Calculated properties

Within a mean-field microkinetic model on optB88-vdW//rev-vdW-DF2 (worse than guessing on published processes), thermal Rh ALD on Rh(211) using Rh(EtCp)(chd) and O2 (doses: 10 Pa for 2 s then 100 Pa for 10 s, with 5 s purges, chd: 1,3-cyclohexadiene) (remark: this model missed its lab check; every site acts as a step edge in the model; the precursor already loosens a ligand as it lands; the model has no sink for the precursor's carbon, so any that stays limits growth; crowding rests on a rough rule; saturation is unsure, as dense layers rebuild the surface; self-limited growth) is found to have a net Rh atom uptake per ALD cycle at 200 °C of 3.5 atoms/nm², a net Rh atom uptake per ALD cycle at 300 °C of 3.5 atoms/nm² and a net Rh atom uptake per ALD cycle at 400 °C of 3.9 atoms/nm².